Simulation summary

1. CsMgTlCl6 [P312]: HISS+SOC calculated band gap 4.3 eV
2. In2Ga3P4As (100) surface [Imm2], 4.0 Å thin film: r²SCAN calculated band gap 1.6 eV
3. Ni3Cu2 (10-11) surface [R-3m], 8.5 Å thin film: optB88-vdW calculated band gap 0.0 eV
4. TaCrFe2Ir12 [Pmm2]: BEEF-vdW (remark: not the ground state) calculated band gap 0.0 eV